Calculated properties

| Compound | Symmetry | Case | Method | Result |
|---|---|---|---|---|
| Li2SnF6 | P42/mnm | at a temperature of 300 K | r2SCAN meta-GGA | frequency at which the normalised accumulated lattice thermal conductivity for 100 nm crystallites reaches 50% 72 cm^-1; frequency at which the normalised accumulated lattice thermal conductivity for 100 nm crystallites reaches 90% 223 cm^-1 |
| InS | R3m | electrons in the conduction band | HSE06+SOC | Seebeck coefficient at 900 K and a carrier concentration of 1e+18 cm⁻³ -432 uV/K; Seebeck coefficient at 900 K and a carrier concentration of 1e+19 cm⁻³ -242 uV/K; Seebeck coefficient at 900 K and a carrier concentration of 1e+20 cm⁻³ -116 uV/K |